DFT results

alpha-Al2O3 (space group R-3c), Ga on Al's site next to Y on Al's site, charge +1, spin 1/2, about C1 symmetry, nucleus: Al with 6 O at 1.80 to 2.02 Å, 2.0 Å from the atom with the most spin by DD-PBE0 on HSE06 geometries (remark: the isotropic part lacks core polarization) → isotropic component of the aluminum-27 hyperfine interaction -11.6 MHz, axial part b of the aluminum-27 hyperfine interaction (A∥ = A_iso + 2b) 0.77 MHz
wurtzite AlN (space group P63mc), substitutional manganese on the aluminum site, charge -1, spin 5/2, about C3v symmetry, nucleus: Al with 4 N at 1.84 to 1.91 Å, 3.08 Å from the atom with the most spin, mean of 3 alike by r2SCAN on HSE06 geometries (remark: the isotropic part lacks core polarization) → isotropic component of the aluminum-27 hyperfine interaction 2.12 MHz, axial part b of the aluminum-27 hyperfine interaction (A∥ = A_iso + 2b) 0.58 MHz